K2Li3MnS4 (space group Ibam)
functional: DFT-r2SCAN
density ρ: 2.24 g/cc
energy relative to the most stable decomposition products: 63 meV/atom
cohesive energy of the solid: 3.46 eV atom⁻¹
N(E_F): 0.19 per eV per atom

Cr4Sb3AsO16 (space group Pmm2)
functional: r2SCAN+U
maximum on-site magnetic moment: 2.41 μB
spontaneous magnetization: 0.00 T
energetic preference for ferromagnetism over the lowest-lying alternative ordering: -11 meV per magnetic atom

BaIrAsH (space group P4/nmm)
functional: DFT-r2SCAN
V/N: 20.2 Å³/atom

palmierite-type Sr3V2O8
functional: r2SCANh
heat of formation: -3.13 eV atom⁻¹

BaCo2P4 (space group I4/mmm)
functional: DFT-r2SCAN
net magnetic moment μ: 0.00 Bohr magnetons per atom

Ca2La2N3I (space group R-3m), NM calculation
functional: DFT-HSE06
heat of formation: -1.29 eV atom⁻¹

SmRhIn2 (space group Cmcm)
functional: DFT-PBE
heat of formation: -0.60 eV atom⁻¹

K3VO4 (space group I-42m)
functional: DFT-r2SCAN
heat of formation: -2.31 eV atom⁻¹

MnCoGeSi (space group P2_1)
functional: DFT-r2SCAN
heat of formation: -0.15 eV atom⁻¹

cinnabar-type HgSe (space group P3121)
functional: r2SCAN+D4
heat of formation: -0.26 eV atom⁻¹
measured: HgSe (α, F-43m): formation enthalpy = -57 kJ/mol (298.15 K, third-law evaluation, uncertainty 20, torsion-effusion vapour pressure)

IrVO4 (space group P2/c)
functional: DFT-r2SCAN
density ρ: 8.48 g/cc
energy relative to the most stable decomposition products: 65 meV/atom
cohesive energy of the solid: 5.60 eV atom⁻¹

TlGa2TeCl5 (space group P-1)
functional: HSEsol
calculated bandgap: 3.82 eV

SrCaNp2O8 (space group C2/m)
functional: DFT-r2SCAN
remark: the magnetic order is undecided
net magnetic moment μ: 0.00 Bohr magnetons per atom

rocksalt InSb (space group Fm-3m)
functional: DFT-r2SCAN
heat of formation: -0.05 eV atom⁻¹
measured: InSb (F-43m): formation enthalpy = -7.44 kcal/mol (298 K)

Sr2LuSbO6 (space group C2/m)
functional: DD-r2SCANH with spin-orbit coupling
calculated bandgap: 6.85 eV

CsAg (space group F-43m)
functional: DFT-PBE
density ρ: 2.51 g/cc
energy relative to the most stable decomposition products: 181 meV/atom
cohesive energy of the solid: 1.44 eV atom⁻¹